First-principles data

ZnIn4P4S (space group R3m) by r2SCAN+rVV10 -> lattice thermal conductivity in its best direction at 300 K by the Boltzmann equation in r2SCAN 12.63 W/(m K), rise in the lattice thermal conductivity in r2SCAN with dispersion forces at 300 K with one isotope of each element 0.88 %
tetradymite-type Bi2Te2Se (space group R-3m) by r2SCAN+rVV10 -> lattice thermal conductivity in its best direction at 300 K by the Boltzmann equation in r2SCAN 2.44 W/(m K)
scheelite SrWO4 (space group I41/a) by DFT-r2SCAN -> lattice thermal conductivity in its best direction at 300 K by the Boltzmann equation in r2SCAN 3.16 W/(m K)
MgCdTe2 (space group P-4m2) by DFT-r2SCAN -> lattice thermal conductivity in its best direction at 300 K by the Boltzmann equation in r2SCAN 6.21 W/(m K)
CaGaP (space group Cmcm), temperature: 300 by DFT-r2SCAN (remark: without scattering by electrons; metallic, and in good metals electrons carry most of the heat; the lattice part leaves out scattering by electrons, so may be too high) -> lattice thermal conductivity in its best direction at 300 K by the Boltzmann equation in r2SCAN 8.61 W/(m K), mean lattice thermal conductivity with one isotope of each element at 300 K by the Boltzmann equation in r2SCAN 7.54 W/(m K), lattice thermal conductivity along a at 300 K by the Boltzmann equation in r2SCAN 8.36 W/(m K), lattice thermal conductivity along b at 300 K by the Boltzmann equation in r2SCAN 5.28 W/(m K), lattice thermal conductivity along c at 300 K by the Boltzmann equation in r2SCAN 8.61 W/(m K)
PbSnTeO6 (space group P-31c) by DFT-r2SCAN -> lattice thermal conductivity in its best direction at 300 K by the Boltzmann equation in r2SCAN 4.76 W/(m K)
Zn2SiTe4 (space group I-4), temperature: 300 by DFT-r2SCAN -> lattice thermal conductivity in its best direction at 300 K by the Boltzmann equation in r2SCAN 5.89 W/(m K), mean lattice thermal conductivity with one isotope of each element at 300 K by the Boltzmann equation in r2SCAN 5.51 W/(m K), share of the heat-carrying phonons' scattering that is by four-phonon collisions at 300 K by the Boltzmann equation in r2SCAN 7.0 %, free path beyond which half of the heat is carried at 300 K by the Boltzmann equation in r2SCAN 81.0 nm, lattice thermal conductivity along a at 300 K by the Boltzmann equation in r2SCAN 5.89 W/(m K), lattice thermal conductivity along b at 300 K by the Boltzmann equation in r2SCAN 5.89 W/(m K)
stannite-type Cu2ZnSnS4 by DFT-r2SCAN -> lattice thermal conductivity in its best direction at 300 K by the Boltzmann equation in r2SCAN 10.01 W/(m K)
SrSc2F8 (space group C2/m) by DFT-r2SCAN -> lattice thermal conductivity in its best direction at 300 K by the Boltzmann equation in r2SCAN 3.89 W/(m K)
LaYO2(O2) (space group Cm) by DFT-r2SCAN -> lattice thermal conductivity in its best direction at 300 K by the Boltzmann equation in r2SCAN 9.36 W/(m K)
ordered Hf0.5Zr0.5O2 (space group P2_1/c) by DFT-r2SCAN -> lattice thermal conductivity in its best direction at 300 K by the Boltzmann equation in r2SCAN 17.11 W/(m K)
Rb2InGe4As7 (space group P2_1/m), temperature: 300 by r2SCAN+rVV10 -> lattice thermal conductivity in its best direction at 300 K by the Boltzmann equation in r2SCAN 4.49 W/(m K), mean lattice thermal conductivity with one isotope of each element at 300 K by the Boltzmann equation in r2SCAN 2.00 W/(m K), share of the heat-carrying phonons' scattering that is by four-phonon collisions at 300 K by the Boltzmann equation in r2SCAN 10.0 %, free path beyond which half of the heat is carried at 300 K by the Boltzmann equation in r2SCAN 13.7 nm, lattice thermal conductivity along a at 300 K by the Boltzmann equation in r2SCAN 0.96 W/(m K), lattice thermal conductivity along b at 300 K by the Boltzmann equation in r2SCAN 4.49 W/(m K)
CaZr(BO3)2 (space group R-3) by DFT-r2SCAN -> lattice thermal conductivity in its best direction at 300 K by the Boltzmann equation in r2SCAN 7.94 W/(m K)
PbHg2O4 (space group Pbam), temperature: 300 by DFT-r2SCAN (remark: without scattering by electrons) -> lattice thermal conductivity in its best direction at 300 K by the Boltzmann equation in r2SCAN 2.71 W/(m K), mean lattice thermal conductivity with one isotope of each element at 300 K by the Boltzmann equation in r2SCAN 1.96 W/(m K), lattice thermal conductivity along a at 300 K by the Boltzmann equation in r2SCAN 1.56 W/(m K), lattice thermal conductivity along b at 300 K by the Boltzmann equation in r2SCAN 1.60 W/(m K), lattice thermal conductivity along c at 300 K by the Boltzmann equation in r2SCAN 2.71 W/(m K)
Ca2MgAl2Si3O12 (space group P-1) by DFT-r2SCAN -> lattice thermal conductivity in its best direction at 300 K by the Boltzmann equation in r2SCAN 7.29 W/(m K)
CuPt-ordered GaAs0.5P0.5 by DFT-r2SCAN -> lattice thermal conductivity in its best direction at 300 K by the Boltzmann equation in r2SCAN 43.32 W/(m K), rise in the lattice thermal conductivity in r2SCAN at 300 K with one isotope of each element 2.9 %
LuGaO3 (space group P63cm) by DFT-r2SCAN -> lattice thermal conductivity in its best direction at 300 K by the Boltzmann equation in r2SCAN 17.10 W/(m K)
Sr2La2O5 (space group Cmce) by DFT-r2SCAN -> lattice thermal conductivity in its best direction at 300 K by the Boltzmann equation in r2SCAN 2.30 W/(m K)
Mg2Ge3O8 (space group C2/m) by DFT-r2SCAN -> lattice thermal conductivity in its best direction at 300 K by the Boltzmann equation in r2SCAN 24.60 W/(m K)
MgAs2 (space group I4122) by DFT-r2SCAN -> lattice thermal conductivity in its best direction at 300 K by the Boltzmann equation in r2SCAN 9.18 W/(m K), share of the lattice thermal conductivity in r2SCAN at 300 K that is left in grains of 50 nm 45.9 %
CaB2C2 (space group I4/mcm) by DFT-r2SCAN -> lattice thermal conductivity in its best direction at 300 K by the Boltzmann equation in r2SCAN 44.92 W/(m K)
RuAsTe (space group P2_1/c) by r2SCAN+rVV10 -> lattice thermal conductivity in its best direction at 300 K by the Boltzmann equation in r2SCAN 25.77 W/(m K)
CsLiZnTe2 (space group I-4m2) by r2SCAN+rVV10 -> lattice thermal conductivity in its best direction at 300 K by the Boltzmann equation in r2SCAN 2.12 W/(m K)